DFT results

Crystal; Space group; System; Theory; Result
AgCuZnSiTe4; I-4; interstitial H; the study of a defect (r²SCAN, against HSE06's band edges); E_form (mid-gap Fermi level, growth conditions favoring the defect) 1.57 eV
RhAsSe; P2_13, #198; hydrogen interstitial (H_i); the study of a defect (r²SCAN+rVV10, against HSE06's band edges); E_form (mid-gap Fermi level, growth conditions favoring the defect) 1.58 eV
BeZn2MgTe4; Pc, #7; antimony-for-tellurium substitution (Sb_Te); the study of a defect (r²SCAN, against HSE06's band edges, with one trapped carrier's self-interaction removed); E_form (mid-gap Fermi level, growth conditions favoring the defect) 0.37 eV
CaRbAs; P4/nmm, #129; germanium-for-arsenic substitution (Ge_As); the study of a defect (r²SCAN+rVV10, against HSE06's band edges); "E_form (mid-gap Fermi level, growth conditions favoring the defect) 0.99 eV; photon energy at the acceptor emission maximum 1.03 eV; classical capture barrier 0.91 eV"
Ba2PtHfO6; Fm-3m; O vacancy; the study of a defect (r²SCAN+rVV10, against HSE06's band edges); E_form (mid-gap Fermi level, growth conditions favoring the defect) 2.12 eV
PaAlCl8; I-4, #82; sulfur-for-chlorine substitution (S_Cl); the study of a defect (r²SCAN+rVV10, against HSE06's band edges); "E_form (mid-gap Fermi level, growth conditions favoring the defect) 1.27 eV; photon energy at the acceptor emission maximum 1.53 eV"
MgCu2GeO4; P2/c, #13; hydrogen interstitial (H_i); the study of a defect (r²SCAN, against HSE06's band edges); E_form (mid-gap Fermi level, growth conditions favoring the defect) 1.65 eV
UZnO4; Pbcn, #60; lithium-for-zinc substitution (Li_Zn); the study of a defect (r²SCAN, against HSE06's band edges); E_form (mid-gap Fermi level, growth conditions favoring the defect) 0.44 eV
In2CaO4; Fd-3m, #227; hydrogen interstitial (H_i); the study of a defect (r²SCAN, against HSE06's band edges); E_form (mid-gap Fermi level, growth conditions favoring the defect) 0.33 eV
TiMgCu2Te4; P-42m, #111; hydrogen interstitial (H_i); the study of a defect (r²SCAN+rVV10, against HSE06's band edges); E_form (mid-gap Fermi level, growth conditions favoring the defect) 1.77 eV
wurtzite BeTe; -; antimony-for-tellurium substitution (Sb_Te); the study of a defect (r²SCAN+rVV10, against HSE06's band edges); E_form (mid-gap Fermi level, growth conditions favoring the defect) 0.20 eV
GaY3O6; Cmc2_1, #36; nitrogen-for-oxygen substitution (N_O); the study of a defect (r²SCAN, against HSE06's band edges); E_form (mid-gap Fermi level, growth conditions favoring the defect) 1.95 eV
Na3Ba4AgTe4F4; P-42m; K on Ba's site; the study of a defect (r²SCAN+rVV10, against HSE06's band edges); E_form (mid-gap Fermi level, growth conditions favoring the defect) -0.20 eV
TiAl2O5; C2/c, #15; fluorine interstitial (F_i); the study of a defect (r²SCAN, against HSE06's band edges); "E_form (mid-gap Fermi level, growth conditions favoring the defect) 3.91 eV; fluorine interstitial defect formation energy relative to the pure element, with the Fermi level at midgap 0.95 eV"
HgBe7Po4Te4; C2, #5; hydrogen interstitial (H_i); the study of a defect (r²SCAN, against HSE06's band edges); E_form (mid-gap Fermi level, growth conditions favoring the defect) 1.21 eV
BS; R-3m, #166; hydrogen interstitial (H_i); the study of a defect (r²SCAN+rVV10, against HSE06's band edges); E_form (mid-gap Fermi level, growth conditions favoring the defect) 2.92 eV